At the HSE level, KV(SO4)2 (R-3, no. 148) shows an electronic permittivity of 2.70, a refractive index of 1.64, a birefringence of 0.059, a reflectance below the gap of 0.059 and an electronic polarisability of 13.6 Å³ per formula unit.
According to r2SCAN+U and HSE06, TaV2MoO6 (R3, no. 146) has an electronic permittivity of 6.49, an ionic permittivity of 8.76, a refractive index of 2.55, a birefringence of 0.081, a reflectance below the gap of 0.190 and an electronic polarisability of 17.4 Å³ per formula unit.
According to r²SCAN, GeSi2S6 (C2/c) has an electronic permittivity of 5.20, an ionic permittivity of 2.70, a refractive index of 2.28, a birefringence of 0.139, a reflectance below the gap of 0.152 and an electronic polarisability of 28.7 Å³ per formula unit.
At the r²SCAN level, Ba3SrNb2O9 (P-3m1, no. 164) (remark: has imaginary modes) shows an electronic permittivity of 4.23, a refractive index of 2.06, a birefringence of 0.082, a reflectance below the gap of 0.119, an electronic polarisability of 29.1 Å³ per formula unit and a highest polar longitudinal frequency of 827 cm-1.
According to r2SCAN+U and HSE06, AgFeF5 (C2/c, no. 15) has an electronic permittivity of 2.95, an ionic permittivity of 4.38, a refractive index of 1.72, a birefringence of 0.342, a reflectance below the gap of 0.070 and an electronic polarisability of 9.32 Å³ per formula unit.
According to r2SCAN+U and HSE06, CaY3Ti4O12 (P1) has an electronic permittivity of 4.95, an ionic permittivity of 18.2, a refractive index of 2.23, a birefringence of 0.069, a reflectance below the gap of 0.144 and an electronic polarisability of 31.4 Å³ per formula unit.
According to r²SCAN, CsH2F3 (P2_12_12_1, no. 19) has an electronic permittivity of 1.93, an ionic permittivity of 3.78, a refractive index of 1.39, a birefringence of 0.002, a reflectance below the gap of 0.026 and an electronic polarisability of 5.36 Å³ per formula unit.
At the r²SCAN level, InB5O8(OH)2 (C2, no. 5) shows an electronic permittivity of 2.97, an ionic permittivity of 5.02, a refractive index of 1.72, a birefringence of 0.053, a reflectance below the gap of 0.071 and an electronic polarisability of 13.6 Å³ per formula unit.